Computed values

## rhombohedral ScTi3N4 (R-3m, No. 166)
GGA-PBEsol results
bulk modulus: 278 GPa

## beta-Ca3Al2N4
r²SCAN results
bulk modulus: 121 GPa